We ran r2SCAN on a nearest-neighbor Sc_Hf–H_i pair in HfZrO4 (hafnium zirconate) [Pc] (polar orthorhombic phase, alternating Hf and Zr (001) layers, charge state 0, C1 symmetry) and found that its hydrogen–oxygen bond distance in the defect center is 0.971 angstrom, its H...O separation between the hydrogen of the defect and the closest acceptor it points towards is 2.07 angstrom and its total spin moment m_spin is 0 Bohr magnetons.
We ran RPBE at r2SCAN's lattice on interstitial H next to interstitial O in alpha-Al2O3 [R-3c] (charge -1, C1 symmetry) and found that its H-O bond distance at the defect in the 80-site cell with one k-point is 1.007 angstrom, its r(H···O) (defect H to nearest acceptor it faces, 80-site cell, 1×1×1 k-mesh) is 1.363 angstrom and its O–Al separation averaged over 3 neighbours of the defect's oxygen atom (80-site supercell, single-k-point sampling) is 1.875 angstrom.
When a nearest-neighbor F_i–H_i pair in alpha-quartz silicon(IV) oxide (defect charge 0, C1 point symmetry) is calculated with r2SCAN, the H-O bond distance at the defect in the 72-site cell with one k-point is 0.972 angstrom, the r(H···O) (defect H to nearest acceptor it faces, 72-site cell, 1×1×1 k-mesh) is 2.091 angstrom, the F-Si bond distance at the defect in the 72-site cell with one k-point is 1.616 angstrom and the total spin moment m_spin is 0 Bohr magnetons.
When a nearest-neighbor V_Hf–H_i pair in HfSiO4 (hafnium(IV) silicate) [I41/amd] (defect charge -3, C1 point symmetry) is calculated with PBEsol at r2SCAN's lattice, the hydrogen–oxygen bond distance in the defect center is 0.994 angstrom and the H...O separation between the hydrogen of the defect and the closest acceptor it points towards is 2.1 angstrom.
We ran r2SCAN on a vacancy of In next to interstitial H in bixbyite In2O3 [Ia-3] (charge -2, C1 symmetry) and found that its hydrogen–oxygen bond distance in the defect center is 0.989 angstrom, its H...O separation between the hydrogen of the defect and the closest acceptor it points towards is 1.927 angstrom and its total spin moment m_spin is 0 Bohr magnetons.
When a nearest-neighbor H_i–O_i pair in polar orthorhombic hafnium(IV) oxide [Pca21] (C1-symmetric defect at the 3-fold O site, q = +1) is calculated with RPBE at r2SCAN's lattice (remark: the structure may be metastable in r2SCAN), the hydrogen–oxygen bond distance in the defect center is 0.977 angstrom, the H...O separation between the hydrogen of the defect and the closest acceptor it points towards is 2.09 angstrom and the bond length r(O–O) in the defect center is 1.462 angstrom.
We ran PBEsol at r2SCAN's lattice on a nearest-neighbor Al_Ga–H_i pair in InGaZnO4 (indium gallium zinc oxide) [P2/m] (row-ordered Ga/Zn, charge state +1, C1 symmetry (close to Cs)) and found that its hydrogen–oxygen bond distance in the defect center is 0.986 angstrom, its H...O separation between the hydrogen of the defect and the closest acceptor it points towards is 2.078 angstrom and its average Al–O bond length over 3 bonds to the defect Al is 1.827 angstrom.
We ran r2SCAN on a nearest-neighbor La_Zr–H_i pair in monoclinic zirconium(IV) oxide (defect charge 0, C1 point symmetry) (remark: the structure may be metastable in r2SCAN) and found that its hydrogen–oxygen bond distance in the defect center is 0.982 angstrom, its H...O separation between the hydrogen of the defect and the closest acceptor it points towards is 1.785 angstrom and its total spin moment m_spin is 0 Bohr magnetons.
When a nearest-neighbor Na_Zn–H_i pair in wurtzite zinc monoxide (q = 0, point group Cs) is calculated with HSE06 at r2SCAN's lattice, the hydrogen–oxygen bond distance in the defect center is 0.969 angstrom and the H...O separation between the hydrogen of the defect and the closest acceptor it points towards is 2.163 angstrom.
We ran PBEsol at r2SCAN's lattice on Fe on Ga's site next to interstitial H in β-Ga2O3 [C2/m] (charge +1, at a 6-fold site of Ga, Cs symmetry) and found that its hydrogen–oxygen bond distance in the defect center is 1.115 angstrom and its H...O separation between the hydrogen of the defect and the closest acceptor it points towards is 1.334 angstrom.
We ran PBEsol on a nearest-neighbor O_S–H_i pair in 2H-moly disulfide [P63/mmc] (2H phase, experimental lattice constants, charge state +1, C_3v symmetry) and found that its hydrogen–oxygen bond distance in the defect center is 0.987 angstrom.
When Al on Y's site next to interstitial H in cubic Y2O3 [Ia-3] (charge +1, C1 symmetry) is calculated with RPBE at r2SCAN's lattice (remark: the structure may be metastable in r2SCAN), the hydrogen–oxygen bond distance in the defect center is 0.995 angstrom, the H...O separation between the hydrogen of the defect and the closest acceptor it points towards is 1.768 angstrom and the average Al–O bond length over 4 bonds to the defect Al is 1.858 angstrom.